Compound & Symmetry & Case & Theory & Remark & Result & measured \\
\hline
F2H4P2Sn & C2/m & - & PET-OMAD-S+D3(BJ) (machine-learned potential) & - & wavenumber of the lowest-lying optical phonon at the Brillouin zone centre (negative if imaginary) 52.83 cm^-1 & - \\
CaFH2Rb & P4/mmm & +1.6% uniaxial strain along [100] & GGA-PBEsol & - & calculated E_gap 2.83 eV & - \\
HfTi2Os3Al6 & Imm2 & - & PBEsol+DMFT & - & maximum dynamically screened moment of a d shell in the paramagnetic state 0.054 μ_B; highest instantaneous on-site magnetic moment of the d electrons 1.597 μ_B & - \\
S5TeZn6 & P3m1 & - & PET-OMat-S (machine-learned potential) & - & cell volume per atom 21.6 Å³ per atom & - \\
PdSe & P4_2/mmc & - & GGA-PBEsol & - & a-axis length 3.654 angstrom; c-axis lattice parameter 6.405 angstrom; mass per unit volume 7.201 g/cm3; average nearest-neighbor distance 2.429 angstrom; minimum first-shell distance around Pd 2.429 angstrom; maximum first-shell bond length around palladium 2.429 angstrom & PdSe (P42/m): density 7.8 g/cm³ \\
ZnLa2N2 & I4/mmm & on the lattice of MgLa2N2 & HSE & - & calculated E_gap 0.00 eV & - \\
Ag2As2BaSr & P-3m1 & - & PET-OMAD-S (machine-learned potential) & - & formation enthalpy -0.78 eV per atom & - \\
Al3PTe2 & I4/mmm & - & TM & - & electronic DOS in a window of about ±0.2 eV centered on the Fermi energy 0.229 states/eV per atom & - \\
AsZn & P-1 & - & r²SCAN & - & electronic DOS in a window of about ±0.2 eV centered on the Fermi energy 0.046 states/eV per atom & - \\
Zr3Ti3Ge2P & P-62m & - & r²SCAN & without LO-TO splitting & top zone-centre optical mode 420 cm^-1 & - \\
InSSe2Y & Cc & - & HSE & - & calculated E_gap 1.92 eV & - \\
BGa2NP2 & Cm & - & r²SCAN & - & a-axis length 11.24 angstrom; lattice parameter b 3.408 angstrom; c-axis lattice parameter 4.887 angstrom; mass per unit volume 4.419 g/cm3; average nearest-neighbor distance 1.864 angstrom; interaxial angle β in the conventional cell 114.7 deg & - \\
CaSe8Sr3 & P2 & - & SCAN & doubtful: it includes the strain energy of another functional's geometry & ΔE_mix vs. C2/c SrSe2 and C2/c CaSe2 3.768 meV/atom & - \\
Bi12O20Sn & I23 & - & GGA-PBEsol & - & elastic stiffness coefficient c44 26.58 GPa; polycrystalline Poisson's ratio ν (Hill average) 0.255; vL (polycrystal) 3.338 km s⁻¹; polycrystalline shear wave velocity 1.914 km s⁻¹; Debye temperature ΘD from the average sound velocity 251.1 K & - \\
Fe3Ga & Immm & - & HSE & - & calculated E_gap 0.00 eV & - \\
CuP3Si2 & Imm2 & at 9 GPa & SOGGA & - & calculated E_gap 0.00 eV & - \\